Crystal; System; Theory; Remark; Enthalpy minus the summed enthalpies of the isolated reactants, all at 298 K [kJ/mol]
the reactant complex of the gas-phase reaction SiCl3(CH2CH2CH3) + Si(NH2)(OSiH3)3 → SiCl2(NH2)(CH2CH2CH3) + SiCl(OSiH3)3; "singlet; second reactant: a molecular model of an amino group on oxide; surface modeled: silicon oxynitride"; PBE0-D3(BJ)//ωB97X-D3(BJ); not checked against measurements; -25.1
pre-reactive complex for gas-phase ligand exchange between HfI4 and SiH3N(CH3)2 to give Hf(N(CH3)2)I3 and SiH3I; spin-zero state; r2SCAN-D4//ωB97X-D3(BJ); not checked against measurements; -40.4
product adduct of MoOF3 and SiF(OSiH3)3 resulting from the gas-phase reaction between MoOF4 and Si(OSiH3)3; "doublet; second reactant: a molecular model of an E′ centre, which is a threefold Si with an unpaired electron; surface modeled: silica"; r2SCAN-D4//ωB97X-D3(BJ); not checked against measurements; -293.4
complex of GeH3Cl with AlHCl2 formed when GeH4 and AlCl3 exchange ligands in the gas phase; spin-zero state; PW6B95-D3(BJ)//ωB97X-D3(BJ); not checked against measurements; 21.5
reactant complex of the gas-phase protolysis Ru(dmpd)2 + HCOOH → Ru(HCOO)(dmpd) + Hdmpd; "singlet; Hdmpd: 2,4-dimethyl-1,3-pentadiene, dmpd: 2,4-dimethylpentadienyl"; PW6B95-D3(BJ)//ωB97X-D3(BJ); not checked against measurements; -31.5
reactant complex of the gas-phase oxidative addition Ru(dmbd)(CO)2 + SiH2Cl2 → RuH(SiHCl2)(dmbd)(CO)2; "singlet; dmbd: 2,3-dimethylbutadiene"; PBE0-D3(BJ)//ωB97X-D3(BJ); not checked against measurements; -56.8
reactant-complex minimum on the gas-phase potential energy surface for HfCl4 + SiF(OH)(OSiH3)2 → Hf(OSiF(OSiH3)2)Cl3 + HCl; "singlet; second reactant: a molecular model of a silanol beside a fluoride; surface modeled: silica"; r2SCAN-D4//ωB97X-D3(BJ); not checked against measurements; -66.6
the reactant complex of the gas-phase oxidative addition Ru(chd)(CO)2 + HI → RuH(chd)I(CO)2; "singlet; chd: 1,3-cyclohexadiene"; ωB97M-V//ωB97X-D3(BJ); not checked against measurements; -65.1
the reactant complex of the gas-phase reaction CH3C(O)OH + Si(OH)(OSiH3)3 → H2O + Si(OSiH3)3(OC(O)(CH3)); "singlet; second reactant: a molecular model of a lone silanol; surface modeled: silica"; r2SCAN-D4//ωB97X-D3(BJ); not checked against measurements; -44.6
gas-phase pre-insertion complex of RuCl2(CO)3 and SiH2 leading to Ru(SiH2Cl)Cl(CO)3; spin-zero state; ωB97M-V//ωB97X-D3(BJ); not checked against measurements; -228.8
the product complex of the gas-phase protolysis HfF4 + HCl → HfClF3 + HF; singlet; PBE0-D3(BJ)//ωB97X-D3(BJ); not checked against measurements; -15.4
the reactant complex of the gas-phase oxidative addition Mo(CO)5 + HCl → MoHCl(CO)5; singlet; r2SCAN-D4//ωB97X-D3(BJ); not checked against measurements; -54.3